Computed values

According to r2SCAN meta-GGA, a Mn-for-Fe substitution (12-fold site) in Fe₅GaP in P4/mmm (1 in 20) has a lattice parameter a of 3.644 Å, a length of lattice vector c of 6.476 Å, a mean distance between the dopant and its 12 nearest neighbours of 2.595 Å and a ΔV/V (per-atom volumes) of -0.108 %.